When S substituting for Mo at the coincidence interface of tetragonal MoSi2(110) with bcc Ta(110) (one solute atom per 1.06 nm², matched at 3:7 surface cells, rotated by 24.7°, Ta strained by 1.4% and -3.1%) is calculated with DFT-r2SCAN (remark: this method missed its lab check; an idealized interface, with no sites tried inside the Ta; the conductor would break within itself first), the Rice-Wang change in the work of separation per solute atom (negative if embrittling) (solute on the Ta fracture surface) is -4.91 eV and the change in the work of separation per area (solute on the Ta fracture surface) is -0.74 J/m².

We ran transition-state theory on HSE06-D3(BJ)//r2SCAN+rVV10 on the reaction [C6H5S]* + MoCl5 → Cl* + [C6H5S]MoCl4 at a full inhibitor layer of benzenethiol (bound by PhSH + NH2* → C6H5S* + NH3; 3.4 per nm²) on amorphous Si3N4 with 4.3 NH2 and 4.3 NH per nm² (1.16 nm² cell, gas at 10 Pa) (remark: not checked against measurements; its edge-sharing tetrahedra may be unusually reactive; one patch of a glass that a learned potential made; the slab has a lower form; with estimated vibrations) and found that its log10 of the rate constant of desorption of the gaseous product in s⁻¹ (400 °C) is 12.6.

When crystalline germanium (Fd-3m) with 3.4×10²⁰ cm⁻³ of indium impurities occupying 0.781% of the lattice sites (periodic array of neutral dopants, at the undoped r2SCAN lattice, no spin-orbit coupling, conduction band edge taken at L) is calculated with DFT-r2SCAN (remark: not checked against measurements), the energy of the conduction valley at Γ relative to the band edge (undoped host) is -0.062 eV, the change on doping in the energy of the conduction valley at Γ relative to the band edge is 0.003 eV, the energy of the conduction valley at 0.81 of the way from Γ to X relative to the band edge (undoped host) is 0.346 eV and the change on doping in the energy of the conduction valley at 0.81 of the way from Γ to X relative to the band edge is -0.003 eV.

We ran rev-vdW-DF2 on Al(CH3) adspecies on the Al termination of CuAl2(001) (theta phase) and found that its shortest bond from adsorbate Al to surface Cu is 2.49 Å, its shortest bond from adsorbate Al to surface Al is 2.66 Å, its Al-C bond length within the adsorbate is 1.98 Å and its C-H bond length within the adsorbate is 1.10 Å.

We ran DFT-r2SCAN on Au (gold) [No. 225] (in shear on (110) along [001], other stresses relaxed) (remark: past the first instability in r2SCAN) and found that its volume change (at 10.5% shear strain) is 0.8 %, its volume change (at 12.2% shear strain) is 1.1 %, its volume change (at 14% shear strain) is 1.4 %, its volume change (at 15.8% shear strain) is 1.8 % and its volume change (at 17.5% shear strain) is 2.1 %.

We ran ωB97X-D3(BJ) on gaseous Mn(OH)(CO)3 (name: tricarbonyl(hydroxo)manganese) and found that its Mn-O distance (center to ligand) is 1.737 Å, its shortest Mn-C distance (center to ligand) is 1.793 Å, its longest Mn-C distance (center to ligand) is 1.806 Å, its C-Mn-C angle is 90 degrees, its smallest C-Mn-O angle is 117 degrees and its largest C-Mn-O angle is 130 degrees.

We ran r2SCAN+SOC on In2Zr [No. 141] (r2SCAN structure) and found that its product ρλ of resistivity and mean free path (constant mean free path, along a) is 22.4 ×10⁻¹⁶ Ω m², its product ρλ of resistivity and mean free path (constant mean free path, along c) is 33.4 ×10⁻¹⁶ Ω m² and its product ρλ of resistivity and mean free path (constant mean free path, from the conductivity's mean over directions) is 25.2 ×10⁻¹⁶ Ω m².

When a parallel bilayer of BN in Ab Ab stacking (under a vertical pressure of 4 GPa, sites lettered from the bottom, anions in capitals) is calculated with optB86b-vdW (remark: not checked against measurements; sensitive to the choice of valence shells), the energy (enthalpy) relative to Ab Bc stacking is 62.68 meV per unit cell and the interlayer spacing between the facing atomic planes is 3.269 Å.

We ran B2GP-PLYP-D3(BJ)//ωB97X-D3(BJ) on gas-phase negative ion formation via e⁻ + TiF4(AsH3) → TiF3(AsH3)⁻ + F (remark: not checked against measurements) and found that its thermochemical threshold energy at 0 K is 4.81 eV.

We ran DD-PBE0 on HSE06 geometries on Ru_i in m-hafnium(IV) oxide (charge +3, spin 1/2, about Ci symmetry, nucleus: Ru with 6 O at 1.98 to 2.18 Å and 2 Hf at 2.58 Å, part of the defect and with the most spin) (remark: transition-metal guests' couplings missed their lab check; the orbital term is left out, and may be large) and found that its isotropic ¹⁰¹Ru hyperfine coupling a is 83.3 MHz and its axial ¹⁰¹Ru hyperfine coupling b (A∥ = a + 2b) is 35.3 MHz.

We ran r2SCAN+rVV10 on the reaction [C4H11O3P]* + Ru(tmm)(CO)3 → [C4H11O3P]Ru(tmm)(CO)2* + CO (Ru(tmm)(CO)3 = tricarbonyl(trimethylenemethane)ruthenium) at a full inhibitor layer of butylphosphonic acid (bound by BuPO3H2 + OH* → PC4H10O3* + H2O; 3.4 per nm²) on a-TiO2 (4.1 OH/nm²) (1.46 nm² cell) (remark: not checked against measurements; an unconfirmed saddle; one patch of a glass that a learned potential made) and found that its transition-state energy (relative to the separated reactants) is 1.05 eV and its activation barrier (from the adsorbed state) is 1.78 eV.

We ran RPBE on the Sigma 17 (410)[001] symmetric tilt CSL boundary in tantalum (BCC) (remark: not checked against measurements) and found that its work of separation is 3.47 J/m².

We ran PBEsol+SOC + Landauer transport on the asymmetric 83° (1 0 -1)/(-3 3 -2) GB in C11b-WSi2 (remark: the same calculation in r2SCAN missed its lab check on pure metals' clean boundaries; sensitive to the cell, as the crystal has few channels) and found that its specific resistance is 29.8 fΩ m², its mean electron reflection probability (incident from the (1 0 -1) grain) is 81.9 %, its mean electron reflection probability (incident from the (-3 3 -2) grain) is 80.5 % and its Landauer conductance per area is 0.02729 ×10¹⁵ S/m².

When the reaction CH2CH(CH3)2* → H* + CH2C(CH3)2(g) (β-hydride elimination; the group's β H atom goes to the Si atom that bore the alkyl) at the two atoms of one dimer (Si-CH2CH(CH3)2 and Si-H) on 2×1-reconstructed Si(001) with all other surface sites terminated by H (2.36 nm² cell) is calculated with r2SCAN+rVV10, the H-Si distance at the transition state (a bond that the reaction forms) is 1.59 Å, the C-H distance at the transition state (a bond that the reaction breaks) is 2.03 Å, the Si-C distance at the transition state (a bond that the reaction breaks, shorter of two) is 2.07 Å, the Si-C distance at the transition state (a bond that the reaction breaks, longer of two) is 2.49 Å and the lower bound on the transition state's imaginary frequency is 363 cm-1.

We ran PBEsol ΔSCF on HSE06 geometries on an N atom (bonded to 4 Si at 1.83 to 1.95 Å; 5.4 Å from the defect's centre; 0.6 Å into the amorphous Si3N4 from the interface) at a Si vacancy with added 2 H (charge +1; spin moment 1 μB; 3.8 Å into the Si from the interface) in a stack of Si3N4 film on the Si(001) substrate (remark: atoms' shifts narrowly missed their lab check; one small model of the interface) and found that its initial-state part of the N 1s shift (relative to the mean line inside the amorphous Si3N4 without the defect) is 1.99 eV and its final-state (screening) part of the N 1s shift (relative to the mean line inside the amorphous Si3N4 without the defect) is -0.60 eV.

We ran rev-vdW-DF2//PBE0-D3(BJ) on the gas-phase reaction Pt(CH3)2(cod) → Pt(cod) + C2H6 (cod: 1,5-cyclooctadiene) (remark: not checked against measurements) and found that its reaction enthalpy at 298 K is 179.2 kJ/mol.

When NH3 adsorbed on amorphous SiO2 with 2.1 OSiMe3 and 2.1 OH per nm² (coverage 0.69 per nm², intact) is calculated with HSE06-D3//r2SCAN+rVV10 (remark: not checked against measurements; distant slab atoms move, so it may depend on the cell's size; one small patch, and a learned potential made the glass; the surface is metastable, as it has a lower form), the adsorption energy (negative if bound) is -0.64 eV.

When gaseous SiF2Cl⁺ (singlet, cation of: chlorodifluorosilyl radical) is calculated with ωB97X-D3(BJ), the Hirshfeld charge on the Si atom is 0.95 e, the Hirshfeld charge on each F atom is -0.07 e and the Hirshfeld charge on the Cl atom is 0.19 e.

When the V_N–V_Ga complex in alpha-gallium mononitride (charge -2, atom: Ga with 4 N at 1.86 to 1.99 Å, 3.1 Å from the defect) is calculated with HSE06 ΔSCF on r2SCAN geometries (remark: such values missed their lab check, which had only other elements), the core-level Ga 2p binding-energy shift (relative to the perfect crystal) is -1.14 eV.

When interstitial H near the interface of HfO2/SiO2 on Si(001) (1.6 Å into the amorphous SiO2 from interface 1, the upper (001) face of Si against SiO2, bonded to 1 Si at charge +1, bonded to 1 Si at charge -1, Fermi level at the VBM of Si, against H2 molecules) is calculated with HISS (remark: one site in one model; probably a metastable form; not converged with the cell's size; not checked against measurements), the formation energy (charge +1) is 0.79 eV.

We ran DFT-HSE06 on Rh_C in C (carbon) [No. 227] (in its lowest form at each charge) (remark: the spin is unsure) and found that its change in formation energy at a hydrostatic volume change of -1.5% (charge -1, Fermi level at the valence band top) is 563 meV, its change in formation energy at a hydrostatic volume change of +1.5% (charge -1, Fermi level at the valence band top) is -549 meV, its change in formation energy at -2% biaxial strain in the (001) plane in the most favourable orientation (charge -1, Fermi level at the valence band top) is 992 meV, its change in formation energy at +2% biaxial strain in the (001) plane in the most favourable orientation (charge -1, Fermi level at the valence band top) is -1816 meV, its change in formation energy at -1% strain under uniaxial stress along [110] in the most favourable orientation (charge -1, Fermi level at the valence band top) is 170 meV and its change in formation energy at +1% strain under uniaxial stress along [110] in the most favourable orientation (charge -1, Fermi level at the valence band top) is -622 meV.

When CH2N on the Al/Co-terminated (110) surface of CoAl is calculated with rev-vdW-DF2 (remark: this method missed its lab check), the formation energy (against CH4(g), NH3(g) and H2(g)) is 0.53 eV.

We ran DFT-r2SCAN on an O atom (bonded to 3 In; 3.89 Å from the defect) at an O vacancy holding one H (charge -1; as H on metal; the missing O was bonded to 1 Ga and 2 Zn; nearest metals Zn at 1.6 Å, Ga at 1.6 Å, Zn at 2.2 Å, Zn at 2.6 Å and In at 3.3 Å) in amorphous 2:1:1 indium-gallium-zinc oxide (remark: not checked against measurements; a learned potential made the glass; the structure isn't a minimum in HSE06; it may ionize in a larger cell; metals trap two of the electrons, and in HSE06 such forms are almost never as stable as charge +1; without the cell's charged background, about 0.2 eV higher per unit of positive charge; with the core hole its sign may differ) and found that its initial-state O 1s binding-energy shift (relative to its element's mean in the defect-free film) is -0.54 eV and its initial-state O 1s binding-energy shift (relative to the same atom without the defect) is -0.02 eV.

We ran r2SCAN ΔSCF on HSE06 geometries on a Zr atom (bonded to 8 O at 2.05 to 2.48 Å; 2.1 Å into the amorphous Hf0.5Zr0.5O2 from the interface) in a stack of a-Hf0.5Zr0.5O2/a-SiO2 stack (remark: atoms' shifts narrowly missed their lab check; one small model of the interface) and found that its core-level Zr 3d binding-energy shift (relative to the mean line inside the amorphous Hf0.5Zr0.5O2) is 0.38 eV.